RbNa2SbO4 (I-42m), +2% biaxial strain in the (001) plane by DFT (r2SCAN) -> energy relative to the unstrained cell 3.760 meV/atom, mean in-plane stress, positive in tension 1.762 GPa
InS (Pnnm), +0.5% biaxial strain parallel to (001) by PBEsol+D3 (remark: doubtful: it relaxed to a cell whose proportions differ from the given one's by over 8%) -> energy relative to the unstrained cell 0.365 meV/atom, mean in-plane stress, positive in tension 0.511 GPa